First-principles data

formula	space group	system	method	remark	result	experiment
Ir2TlPb2	P-3m1	+2.4% uniaxial strain along [0001], other dimensions held	PET-OMat-S (machine-learned potential)	-	strain energy per atom 4.079 meV atom⁻¹; uniaxial stress (+ tensile, − compressive) 2.324 GPa	-
ordered MgS0.2Te0.8	R3m	-	MACE-MPA-0 (machine-learned potential)	-	cell volume per atom 32.0 Å^3/atom	-
MgHg2STe2	P3m1	-	r²SCAN	-	bulk modulus K 43 GPa	-
Sr3Zr3In2N2	P-4m2	biaxially strained by +1.2% in the (001) plane	PET-OMat-S (machine-learned potential)	-	cell volume per atom 23.3 Å^3/atom	-
In5SbSe9	-	2D sheet, constrained to the Bi5SbSe9 lattice	GGA-PBEsol	-	theoretical VBM–CBM gap 0.59 eV	-
MoWO5	Pmc21	-	GGA-PBEsol	-	density of electronic states g(E) within roughly 0.4 eV on either side of the Fermi level 0.358 states/eV per atom	-
Ga2BP3	Imm2	P = 20 GPa	r²SCAN	-	lattice parameter a 3.419 angstrom; b lattice parameter 10.41 angstrom; unit-cell parameter c 4.993 angstrom; calculated density 4.545 g cm⁻³; mean NN distance 2.022 angstrom; distance from boron to the closest atom in its first coordination shell 1.899 angstrom	-
MoPt2Si3	Pmc21	+2% (001) biaxial strain, out-of-plane dimension fixed	GGA-PBEsol	-	mean NN distance 2.455 angstrom; distance from molybdenum to the closest atom in its first coordination shell 2.558 angstrom; longest Mo bond length in the first coordination shell 2.967 angstrom	-
YGaO3	R-3c	constrained to the YAlO3 lattice	GGA-PBE	without LO-TO splitting	highest Γ-point phonon frequency 788 1/cm	-
MoReS2Se2	P3m1	-	PBE+D3(BJ)	-	heat of formation -0.55 eV/atom	-
Cs2FeCdSi6N6	Fm-3m	-	GGA-PBE	-	calculated density 2.519 g cm⁻³; mean NN distance 2.011 angstrom; lattice parameter a 12.19 angstrom; average distance from the Si site to its first coordination shell 1.577 angstrom	-
Bi2O2Te	R3m	-	GGA-PBEsol	doubtful: it includes the strain energy of another functional's geometry	heat of formation -0.69 eV/atom	-
TaNbAsP	Imm2	+2.4% biaxial strain in the (001) plane, other dimensions held	GGA-PBEsol	doubtful	average v_F 3.156 10⁵ m/s	-
InAsSTe2	-	sheet	GGA-PBEsol	without LO-TO splitting	highest Γ-point phonon frequency 236 1/cm	-
ordered In0.75Ga0.25Te	P3m1	-	PBE+D3(BJ)	-	cell volume per atom 33.6 Å^3/atom	-
beta-Si3N4	-	uniaxial strain ε = +3.6% along [11-20]	GGA-PBE	-	theoretical E_g (direct) 4.508 eV	unstrained Si3N4 (γ, spinel, Fd-3m): band gap 5.05 eV
ordered Ge2.5Si0.5N4	R-3m	-2.4% (0001) biaxial strain, out-of-plane dimension fixed	GGA-PBEsol	-	mean NN distance 1.875 angstrom; distance from germanium to the closest atom in its first coordination shell 1.855 angstrom; longest Ge bond length in the first coordination shell 1.966 angstrom	-
HfNbN2	R-3m	-	GGA-PBE	-	theoretical VBM–CBM gap 0.00 eV	-
K2NiF4-type Sr2ZrO4	-	-	CHGNet 0.3.0 (machine-learned potential)	-	cell volume per atom 16.0 Å^3/atom	-
ordered W0.25Mo0.75S1.5Se0.5	Pmm2	shear strain of +3.6% between the [100] and [001] directions	vdW-DF-cx	-	strain energy per atom 6.231 meV atom⁻¹; tangential stress 3.006 GPa	-
CoPt2Ni3	Cm	biaxially strained by +2.4% in the (100) plane	GGA-PBEsol	-	lattice parameter a 10.76 angstrom; b lattice parameter 2.698 angstrom; unit-cell parameter c 5.265 angstrom; calculated density 13.96 g cm⁻³; mean NN distance 2.518 angstrom; distance from platinum to the closest atom in its first coordination shell 2.518 angstrom	-
Ti2NbVN4	R3m	biaxially strained by +3% in the (10-10) plane	MACE-MPA-0 (machine-learned potential)	-	cell volume per atom 10.0 Å^3/atom	-
Pt3NiGeSi3	Pm	P = 5 GPa	revPBE	-	density of electronic states g(E) within roughly 0.2 eV on either side of the Fermi level 0.268 states/eV per atom	-
Fe3CoMnNi	P4mm	shear strain of +3.6% between the [001] and [110] directions	optB88-vdW	doubtful	theoretical VBM–CBM gap 0.00 eV	-